Relaxed structures from a DFT study of amorphous W60Si15C25; melt-quenched

They can include metastable forms, forms that only their symmetry keeps from distorting, and reference structures, such as a clean host or a free molecule. Many lattices were held, and may come from another functional. Learned potentials proposed many of the starting structures, and made any amorphous part.

A cell of the glass (35 C, 21 Si and 84 W atoms), relaxed in PBEsol with its volume free:
140
Lattice="12.2316 0 0 0 12.2316 0 0 0 12.2316" pbc="T T T"
W 8.614 8.755 0.085
Si 6.02 8.244 0.224
W 0.78 2.5 0.482
C 5.906 4.599 0.459
Si 7.222 5.998 0.5
W 11.403 7.311 0.465
Si 3.518 7.465 0.484
W 10.027 11.26 0.475
W 2.801 10.352 0.56
C 10.535 9.206 0.681
W 10.137 2.311 1.027
Si 10.384 5.049 1.023
W 0.169 9.91 1.165
Si 1.365 0.072 1.35
Si 0.491 5.195 1.497
C 8.222 2.765 1.796
W 4.554 5.48 1.783
W 1.505 7.492 1.844
W 6.11 2.886 1.913
W 3.081 3.15 1.939
W 7.918 0.547 1.985
Si 8.12 10.221 2.086
C 5.88 0.806 2.156
C 4.194 10.635 2.238
W 3.854 0.492 2.304
W 7.22 7.7 2.265
W 4.549 8.678 2.382
Si 9.717 7.093 2.497
W 8.561 4.728 2.598
W 10.553 11.891 2.909
C 10.933 1.731 2.967
W 11.581 3.702 3.129
W 0.885 1.405 3.232
W 6.045 11.201 3.344
W 1.228 10.68 3.383
C 1.571 3.309 3.468
W 8.957 2.182 3.726
Si 0.397 6.167 3.688
W 11.697 8.486 3.685
Si 4.851 3.881 3.765
C 10.124 9.821 3.828
C 2.645 0.227 3.975
W 2.425 7.759 4.228
W 2.584 4.918 4.321
W 4.921 6.423 4.276
Si 7.688 6.55 4.339
C 12.165 12.055 4.294
C 4.375 8.484 4.385
W 8.539 11.039 4.444
W 5.931 1.583 4.46
W 3.654 10.563 4.45
W 6.438 8.854 4.632
W 3.091 2.247 4.725
W 10.337 5.662 4.673
W 7.186 4.188 4.796
C 5.117 11.982 5.019
W 11.212 1.59 5.213
W 9.333 8.367 5.224
C 7.73 2.253 5.426
C 11.138 3.735 5.407
W 11.239 10.656 5.461
W 1.522 0.056 5.741
Si 0.524 4.781 5.728
W 1.478 9.41 5.935
C 7.839 9.623 5.944
W 8.914 0.716 6.193
W 4.753 4.119 6.263
W 6.497 11.183 6.328
W 9.254 3.467 6.442
C 10.279 6.837 6.399
W 12.227 7.388 6.419
W 4.368 8.719 6.44
Si 5.93 6.386 6.475
C 2.346 1.758 6.584
W 2.684 6.532 6.591
W 4.278 0.669 6.723
W 8.438 5.964 6.717
C 0.481 10.964 6.899
C 6.863 4.462 6.956
W 6.677 2.273 7.323
W 9.208 10.453 7.305
Si 2.993 10.778 7.421
W 11.827 3.043 7.467
W 2.36 3.71 7.453
W 7.084 8.365 7.514
W 11.44 0.274 7.588
C 4.523 2.505 7.731
C 3.785 5.307 7.828
Si 0.619 5.528 7.915
C 5.828 0.122 8.002
C 9.341 0.173 8.139
W 9.895 7.851 8.146
W 12.091 9.692 8.323
Si 10.337 4.895 8.432
W 1.854 0.921 8.452
W 2.284 8.432 8.521
C 8.176 6.762 8.564
W 4.77 7.128 8.632
W 5.144 10.388 8.669
W 9.258 2.168 8.804
C 1.083 2.684 9.029
W 7.738 4.538 9.011
W 4.767 4.009 9.145
C 10.08 9.727 9.103
W 7.491 12.181 9.223
C 0.421 11.709 9.3
C 6.144 8.769 9.395
W 4.558 1.081 9.485
C 5.973 5.612 9.514
W 2.545 5.941 9.542
W 11.809 6.843 9.691
W 8.102 9.683 9.752
W 10.321 11.7 9.833
W 2.324 10.746 9.922
W 11.589 1.879 10.112
Si 6.761 2.379 10.051
Si 2.688 2.974 10.108
W 0.474 4.249 10.191
W 7.119 7.129 10.3
W 4.342 8.713 10.707
W 9.979 4.213 10.825
Si 9.609 6.899 10.868
W 11.154 9.316 10.874
C 8.188 5.354 11.027
W 4.769 5.9 11.225
C 0.811 6.142 11.201
W 1.593 8.108 11.242
Si 4.731 11.168 11.176
W 8.715 1.161 11.339
C 0.964 10.009 11.396
W 0.366 11.999 11.425
C 10.727 0.699 11.706
W 4.709 3.205 11.747
W 3.071 0.826 11.815
C 11.5 3.342 11.764
Si 7.532 11.124 11.838
W 6.014 0.944 12.06
C 2.696 2.919 12.09
W 7.753 3.589 12.136
W 2.363 5.078 12.185

A cell of the glass (35 C, 21 Si and 84 W atoms), relaxed in PBEsol with its volume free:
140
Lattice="12.2306 0 0 0 12.2306 0 0 0 12.2306" pbc="T T T"
W 8.672 8.775 0.101
Si 6.143 8.551 0.234
W 11.415 7.206 0.363
W 0.777 2.472 0.467
C 5.901 4.593 0.487
Si 7.142 6.061 0.526
Si 3.524 7.439 0.487
W 2.82 10.337 0.534
W 10.057 11.246 0.463
C 10.601 9.156 0.671
W 10.139 2.36 1.029
Si 10.429 5.032 1.141
W 0.209 9.89 1.135
Si 1.379 0.047 1.334
Si 0.545 5.185 1.556
C 8.215 2.788 1.798
W 4.52 5.449 1.801
W 1.498 7.49 1.845
W 6.102 2.871 1.915
W 3.079 3.12 1.93
W 7.931 0.568 1.991
Si 8.273 10.255 2.117
C 5.894 0.783 2.176
C 4.189 10.61 2.228
W 3.868 0.467 2.305
W 7.243 7.771 2.315
Si 9.71 7.104 2.412
W 4.582 8.655 2.363
W 8.511 4.758 2.612
W 10.522 11.888 2.902
C 10.921 1.749 2.962
W 0.873 1.373 3.214
W 11.62 3.704 3.164
W 6.07 11.152 3.324
W 1.208 10.671 3.381
C 1.578 3.262 3.469
W 11.668 8.509 3.606
W 8.95 2.216 3.732
Si 0.356 6.201 3.741
Si 4.849 3.851 3.779
C 10.063 9.83 3.763
C 2.626 0.207 3.963
W 2.404 7.756 4.225
W 2.555 4.896 4.282
W 4.89 6.4 4.298
C 12.136 12.043 4.29
W 5.96 1.542 4.439
Si 7.631 6.525 4.367
C 4.345 8.465 4.367
W 3.649 10.546 4.414
W 8.498 11.031 4.49
W 10.23 5.594 4.647
W 3.096 2.222 4.718
W 6.404 8.819 4.664
W 7.169 4.173 4.835
C 5.113 11.955 4.995
W 9.3 8.34 5.13
W 11.194 1.576 5.202
C 7.727 2.24 5.443
C 11.135 3.72 5.423
W 11.206 10.621 5.427
W 1.51 0.063 5.738
Si 0.526 4.749 5.734
W 1.484 9.414 5.941
C 7.836 9.58 5.948
W 8.927 0.723 6.191
W 4.732 4.111 6.278
C 10.261 6.85 6.33
W 12.221 7.366 6.304
W 6.457 11.126 6.321
W 4.352 8.717 6.432
W 9.242 3.474 6.477
Si 5.935 6.382 6.493
C 2.359 1.764 6.585
W 2.696 6.519 6.57
W 4.3 0.682 6.715
W 8.445 5.975 6.773
C 0.433 10.956 6.862
C 6.889 4.457 6.997
W 6.694 2.309 7.349
W 9.188 10.448 7.293
Si 2.985 10.807 7.399
W 11.822 3.004 7.467
W 2.329 3.719 7.48
W 7.085 8.357 7.542
W 11.427 0.254 7.588
C 4.555 2.498 7.743
C 3.768 5.301 7.838
Si 0.614 5.565 7.89
C 5.851 0.102 7.996
C 9.297 0.165 8.146
W 9.947 7.872 8.084
W 12.114 9.694 8.319
W 1.866 0.92 8.444
Si 10.351 4.837 8.465
W 2.314 8.463 8.504
W 4.759 7.134 8.638
W 5.119 10.368 8.647
C 8.226 6.833 8.651
W 9.226 2.147 8.837
C 1.07 2.661 9.046
W 7.754 4.568 9.068
C 10.108 9.736 9.077
W 4.764 4.007 9.152
C 0.43 11.693 9.275
W 7.467 12.13 9.286
C 6.139 8.78 9.417
W 4.596 1.087 9.473
C 5.968 5.614 9.502
W 2.535 5.968 9.542
W 11.791 6.845 9.674
W 8.142 9.659 9.739
W 10.32 11.702 9.826
W 2.346 10.752 9.905
W 11.528 1.948 10.142
Si 6.792 2.389 10.076
Si 2.698 2.926 10.095
W 0.505 4.271 10.164
W 7.018 7.145 10.377
Si 9.525 7.003 10.725
W 4.371 8.719 10.753
W 10.056 4.437 10.908
W 11.157 9.298 10.855
C 8.171 5.403 11.081
W 4.735 5.865 11.218
C 0.806 6.159 11.19
W 1.607 8.113 11.219
Si 4.751 11.171 11.161
W 8.716 1.146 11.376
C 0.972 10.014 11.36
W 0.368 12.011 11.396
C 10.734 0.717 11.714
W 3.086 0.81 11.802
W 4.713 3.194 11.75
C 11.521 3.386 11.772
Si 7.542 11.094 11.846
W 6.032 0.935 12.061
C 2.692 2.904 12.078
W 7.764 3.626 12.138
W 2.346 5.055 12.18

A cell of the glass (35 C, 21 Si and 84 W atoms), relaxed in PBEsol with its volume free:
140
Lattice="12.1924 0 0 0 12.1924 0 0 0 12.1924" pbc="T T T"
W 6.755 3.068 0.031
W 11.773 6.067 0.027
W 0.457 8.46 0.093
W 10.616 11.884 0.184
Si 5.472 0.676 0.322
W 4.062 2.912 0.309
C 12.163 3.993 0.315
Si 9.225 6.06 0.254
W 7.282 7.678 0.279
C 10.84 9.675 0.303
W 1.275 2.314 0.673
Si 8.155 11.377 0.846
W 5.133 5.686 0.894
W 10.656 2.59 1.025
W 2.392 6.738 1.204
W 3.83 11.107 1.279
W 0.937 12.052 1.581
C 5.412 3.785 1.664
Si 8.511 3.786 1.703
W 5.039 8.472 1.763
W 9.055 9.332 1.864
Si 11.802 9.918 1.977
Si 7.704 1.351 2.062
Si 7.415 6.13 2.223
W 0.425 4.522 2.315
W 2.28 9.139 2.315
W 3.064 4.083 2.412
C 7.303 8.108 2.412
W 6.282 11.454 2.445
W 10.129 5.641 2.533
C 10.206 7.717 2.678
C 4.569 0.283 2.793
W 0.181 7.331 2.819
C 2.412 11.229 2.816
C 10.881 3.387 2.9
W 10.407 12.005 2.858
W 5.433 2.195 3.006
C 1.873 5.887 3.055
W 2.799 1.16 3.186
W 12.132 1.653 3.339
Si 5.553 4.816 3.291
W 3.778 6.619 3.647
C 3.986 8.717 3.674
W 9.336 2.164 3.871
C 7.222 2.644 4.123
W 8.554 7.544 4.109
W 6.171 8.949 4.124
W 10.699 9.254 4.07
W 0.85 11.018 4.112
W 8.044 4.628 4.157
W 3.919 10.711 4.22
Si 1.478 3.268 4.343
W 8.441 10.611 4.401
C 6.21 10.972 4.518
W 10.89 4.174 4.809
C 9.621 5.851 4.83
C 8.999 0.375 4.887
C 0.163 7.822 4.881
W 6.963 0.719 4.969
W 2.177 8.431 4.966
W 3.877 3.738 5.099
W 1.288 5.787 5.077
Si 4.249 1.095 5.313
W 6.009 6.032 5.418
W 10.897 12.078 5.604
C 7.054 7.775 5.726
W 1.504 1.106 5.79
C 9.863 10.172 5.945
C 9.567 3.115 5.996
W 6.451 3.241 5.991
W 11.068 6.684 6.046
C 0.781 11.385 6.125
C 7.674 4.814 6.287
W 11.973 9.523 6.263
C 3.241 2.199 6.542
C 12.073 4.812 6.47
W 3.389 6.128 6.523
W 5.121 8.374 6.548
W 5.369 11.275 6.496
C 5.014 4.755 6.656
W 7.951 9.316 6.712
W 2.645 10.415 6.705
W 8.445 6.65 6.897
C 3.069 8.227 6.869
W 8.872 1.416 6.983
W 1.672 3.632 6.951
W 11.115 2.987 7.382
C 10.762 0.721 7.621
Si 5.939 1.358 7.62
W 1.192 7.903 7.77
W 4.248 3.42 7.982
W 8.546 4.021 8.037
W 9.957 10.84 7.976
Si 7.558 11.632 7.974
W 3.257 0.621 8.051
W 0.307 11.65 8.09
C 4.09 10.812 8.25
W 5.975 5.853 8.275
W 10.398 8.055 8.261
W 0.125 5.534 8.433
C 12.023 9.547 8.398
Si 0.753 1.828 8.51
C 5.697 7.853 8.608
C 10.645 4.26 8.825
Si 2.593 5.134 8.791
W 3.631 8.677 8.821
W 6.014 9.882 8.841
C 8.037 5.938 8.876
Si 6.425 3.567 9.406
W 7.81 7.948 9.384
W 7.83 1.579 9.541
C 9.358 9.396 9.483
W 10.449 0.939 9.727
W 1.473 9.718 9.766
W 2.359 2.81 10.034
W 9.915 5.733 10.002
C 3.003 0.818 10.101
Si 11.942 7.475 10.082
W 4.907 1.785 10.163
Si 6.242 11.95 10.267
W 2.166 6.923 10.374
W 11.194 10.268 10.364
W 3.852 11.114 10.4
W 4.462 4.777 10.517
W 8.487 10.986 10.455
W 11.723 3.284 10.592
W 0.909 0.361 10.687
W 5.292 7.452 10.68
Si 9.133 3.405 10.908
W 7.289 5.42 10.87
W 9.751 8.314 11.338
C 11.638 1.416 11.711
C 3.679 6.38 11.715
W 3.391 8.785 11.823
Si 8.657 1.218 11.868
W 1.995 4.656 11.923
W 6.02 10.104 11.943
Si 1.753 10.605 12.016
Si 2.999 0.739 12.11
C 8.13 9.584 12.104

A cell of the glass (35 C, 21 Si and 84 W atoms), relaxed in PBEsol with its volume free:
140
Lattice="12.1918 0 0 0 12.1918 0 0 0 12.1918" pbc="T T T"
C 5.461 8.08 0.086
Si 0.259 4.546 0.322
W 11.502 9.753 0.319
W 2.141 6.098 0.367
W 7.717 1.073 0.617
C 6.997 3.087 0.697
W 5.066 2.052 0.843
C 2.901 3.901 0.798
C 9.282 5.346 0.807
W 2.268 1.88 0.933
C 11 7.761 0.875
C 9.99 10.943 1.138
W 3.705 11.433 1.068
W 4.526 5.173 1.19
Si 6.222 10.849 1.165
Si 0.394 0.227 1.281
W 9.177 3.393 1.519
C 2.568 7.798 1.481
W 6.994 7.935 1.576
W 10.244 0.906 1.74
W 4.436 8.736 1.726
C 6.451 5.798 1.821
W 11.024 5.849 1.935
W 0.568 8.109 2.042
C 3.832 0.884 2.241
Si 1.727 10.431 2.247
W 11.9 2.992 2.265
W 9.749 8.58 2.383
W 8.409 11.159 2.549
W 6.38 3.645 2.713
W 2.118 4.299 2.67
W 8.382 5.857 2.67
W 5.925 0.51 2.919
W 11.427 10.826 2.907
C 7.887 9.16 3.049
Si 1.517 1.588 3.323
C 4.354 4.497 3.262
C 8.329 3.817 3.422
C 0.029 4.623 3.417
W 2.853 6.954 3.351
C 11.172 7.479 3.398
C 9.888 0.068 3.545
W 4.081 2.444 3.545
W 6.057 9.91 3.613
W 5.491 6.196 3.677
W 8.429 1.693 3.759
W 3.467 11.717 4.004
W 10.205 4.31 4.251
W 0.407 6.38 4.303
Si 3.825 9.066 4.331
W 11.281 1.347 4.386
C 2.29 2.933 4.465
W 1.287 9.318 4.497
C 9.12 6.204 4.631
W 7.744 7.773 4.612
Si 1.005 11.914 4.599
C 11.438 9.814 4.798
Si 7.319 11.825 4.79
W 3.3 4.617 5.218
W 9.908 11.115 5.23
W 10.337 8.059 5.261
W 6.038 1.896 5.423
W 0.571 3.531 5.35
Si 7.898 3.537 5.439
C 1.976 7.355 5.404
C 6.061 6.832 5.54
W 3.074 1.699 6.014
C 4.606 3.226 5.995
Si 5.487 9.113 6.048
W 3.988 7.014 6.082
W 5.152 11.624 6.055
Si 11.257 5.715 6.222
C 10.34 0.655 6.378
W 5.903 4.856 6.361
W 7.869 10.003 6.394
W 10.144 2.746 6.5
Si 12.151 10.332 6.516
W 8.856 5.538 6.58
W 2.385 11.262 6.613
W 8.212 0.889 6.716
W 0.261 0.923 6.831
W 1.438 5.791 6.951
W 2.029 8.698 7.139
W 6.761 7.487 7.445
C 3.918 9.993 7.482
Si 9.488 7.692 7.552
Si 12.107 3.7 7.766
C 7.208 5.481 7.879
C 0.553 7.393 7.865
W 10.133 11.338 7.997
C 7.763 11.383 7.989
W 4.73 2.996 8.142
Si 3.878 0.46 8.18
W 2.159 2.857 8.215
W 7.548 3.367 8.153
W 11.47 8.913 8.324
W 3.455 5.37 8.458
W 5.853 10.317 8.522
W 4.356 8.083 8.564
W 6.396 0.955 8.689
Si 9.958 3.919 8.725
Si 0.661 11.465 8.739
W 11.322 6.06 8.794
W 8.355 9.288 8.945
W 11.701 1.543 9.309
W 5.802 5.414 9.4
W 2.966 10.418 9.374
C 9.903 0.56 9.453
W 8.493 6.118 9.492
W 1.739 7.37 9.629
W 0.858 4.497 10.048
W 8.175 11.705 10.044
W 8.951 2.147 10.267
C 8.102 4.156 10.304
Si 10.292 9.803 10.332
C 2.571 5.588 10.443
C 3.407 8.625 10.368
Si 0.497 9.522 10.36
C 6.956 9.907 10.419
C 10.245 6.694 10.473
W 3.81 0.96 10.643
Si 1.63 2.106 10.58
W 6.261 2.973 10.749
W 6.843 7.831 10.761
W 3.593 3.786 11.026
W 4.244 6.834 11.057
Si 6.066 0.32 11.171
W 10.148 4.655 11.209
W 4.988 9.931 11.244
W 1.196 11.915 11.225
C 3.169 11.18 11.299
C 5.319 4.902 11.407
W 12.002 7.004 11.478
W 10.454 12.101 11.478
W 11.627 2.351 11.855
W 7.308 5.172 12.148
W 9.181 7.251 12.142
W 2.263 9.147 12.09
W 8.372 10.015 12.096
C 9.575 1.868 12.167
